First-principles data

Compound  System  Method  Remark  r(F-C) at the TS, bond broken [Å]  Lower bound on the imaginary frequency of the first-order saddle point [1/cm]
bare Cu(110) surface  etch step CH3F(g) → CH3 (on 2 Cu) + F (on 2 Cu) (CH3F breaking its C-F bond), 1.08 nm^2 surface supercell  r2SCAN+rVV10  its electronic state is in doubt  2.01  423